First-principles data

Crystal & Symmetry & Case & Functional & Electron affinity [eV] \\
\hline
(010) InAuZrTe3 surface & P21/m, monoclinic & 4.1 Å thick & r²SCAN & 4.28 \\
(11-20) Cs4KH5 surface & R-3m, rhombohedral & 6.5 Å thick & LDA & 1.09 \\
PbZrF6 & - & (110)-oriented film, thickness: approx. 9 Å & WC & 3.24 \\
(110) Cs2HfCl4Br2 surface & C2/m, monoclinic & 12.7 Å thick & PBEsol & 2.28 \\
Hf2N2Se & Immm & (010) surface, 12.3 Å film & PBEsol & 3.22 \\
(110) Rb3BAs2 surface & C2/c, monoclinic & 13.0 Å thick & HISS & 1.29 \\
(100) Tl2CdGeS4 surface & I-42m, tetragonal & 7.7 Å thick & LDA & 5.01 \\
(100) In5GaP6 surface & C2, monoclinic & 12.3 Å thick & r2SCAN+D3(BJ) & 3.82 \\
(010) Cd2ZnTe3 surface & Cc, monoclinic & 13.5 Å thick & WC & 3.90 \\
PbSnTe2 & - & (11-20)-oriented film, approximately 9 Å thick, {110} in cubic notation, with sulfur replacing the outermost tellurium & r²SCAN & 3.58 \\
(100) In2AlAs3 surface & C2, monoclinic & 18.9 Å thick & BLYP & 3.87 \\
Ge4SSe3 & - & Ga atom occupying a Ge lattice site (Ga_Ge) (site 3 of 4) in a sheet, 1 of 16 replaced & HSE06 & 4.09 \\
(110) Al2GeSe surface & I-42d, tetragonal & 8.1 Å thick & HSE06 & 3.96 \\
TlGeSbBr6 & P312 & (11-20) surface, 7.1 Å film & HSE06 & 3.38 \\
CeO2 & - & (111)-oriented film, thickness of about 9 Å, with substitution of the outermost O by Se & PBEsol & 6.25 \\
Sr2NH & R-3m & (10-10) surface, 5.4 Å film & TASK & 0.68 \\
(11-20) AgAlSe2 surface & R-3m, rhombohedral & 3.7 Å thick & HSE06 & 3.37 \\
Ba2SeTe & Pmmn & (010) surface, 10.2 Å film & TASK & 1.09 \\
SnTeS4 & - & free-standing 2D crystal & HLE16 & 6.31 \\
CuIrS2 & C2/m & (001) surface, 12.2 Å film & HSE06 & 4.25 \\
YLuO3 & R3c & (11-20) surface, 5.7 Å film & r2SCAN+D3(BJ) & 1.75 \\
MnS2O6F2 & P-3, trigonal & free-standing 2D crystal, 3L & r2SCAN+D3(BJ) & 2.33 \\
(100) Zn2SnGeAs4 surface & I-4, tetragonal & 8.6 Å thick & BEEF-vdW & 4.86 \\
(100) Cs2N3Br surface & P4/mbm, tetragonal & 12.5 Å thick & PBEsol & 1.11 \\